First-principles data

We ran PBEsol on a (010) surface slab of WMo₂ (about 9 Å thick ({110} on the underlying cubic axes), with Ta for the outermost Mo) and found that its calculated band gap is 0.00 eV.
We ran PBE on hexagonal TaWC₂ in P-6m2 and found that its calculated band gap is 0.00 eV.